When Sc2ZrRh3Ge3 [Amm2] is calculated with r²SCAN, the shear modulus is 77.2 GPa, the Young's modulus is 200 GPa, the Poisson ratio is 0.30, the density is 7.92 g/cm³, the hydrostatic bulk modulus is 164 GPa and the universal anisotropy index is 0.12.
When Zr₄RhZn₃ [#123] is calculated with r²SCAN, the shear modulus is 38.6 GPa, the Young's modulus is 105 GPa, the Poisson ratio is 0.36, the density is 7.59 g/cm³, the hydrostatic bulk modulus is 126 GPa and the universal anisotropy index is 0.70.
We ran r²SCAN on Ti₃Rh₂Cu [#65] and found that its shear modulus is 46.3 GPa, its Young's modulus is 128 GPa, its Poisson ratio is 0.38, its density is 7.84 g/cm³, its hydrostatic bulk modulus is 185 GPa and its universal anisotropy index is 1.5.
When V₁₄WMo [#65] is calculated with r²SCAN, the shear modulus is 53.7 GPa, the Young's modulus is 145 GPa, the Poisson ratio is 0.35, the density is 7.53 g/cm³, the hydrostatic bulk modulus is 164 GPa and the universal anisotropy index is 0.55.